compound  space group  system  functional  remark  surface energy γ [J/m2]  experiment
ordered InP0.5As0.5(11-20) slab  R3m, no. 160  10.6 Å slab  DFT-PBEsol  -  0.60  -
hcp Cu(0001) slab  -  14.9 Å slab  revPBE  doubtful: it includes the strain energy of another functional's geometry  1.11  Cu (Fm-3m): mean surface energy 1.65 J/m² (solid-vapour)
2H-CuInO2  P63/mmc  (11-20) surface, 8.4 Å film  DFT (LDA)  doubtful: it includes the strain energy of another functional's geometry  1.07  -
rhombohedral Sb  R-3m  (0001) surface, 11.0 Å film  DFT-PBEsol  -  0.29  -
TiTaAl4  Amm2  (010) surface, 5.9 Å film  DFT-PBE  -  1.79  -
FeNiSi2(100) slab  P21, no. 4  8.9 Å slab  DFT-PBE  doubtful  1.57  -
TiVMnFe  P4mm  (110) surface, 8.1 Å film  DFT-PBEsol  doubtful  3.07  -
hcp Rh(10-11) slab  -  6.2 Å slab  DFT-PBE  doubtful: it includes the strain energy of another functional's geometry  2.08  -
Pd(001) slab  -  9.7 Å slab  PW91  doubtful: it includes the strain energy of another functional's geometry  1.48  Pd (fcc, Fm-3m): mean surface energy 2.1 J/m²
zinc-blende CdSe  F-43m  (110) surface, 10.8 Å film  PET-MAD-S 1.6 (machine-learned potential)  -  0.37  -
hawleyite (CdS)  -  (110) face, 18.5 Å slab  Stillinger-Weber (force field)  -  0.92  -
Ta2VC3(001) slab  Immm, no. 71  9.3 Å slab  DFT-r2SCAN  doubtful: it includes the strain energy of another functional's geometry  3.58  -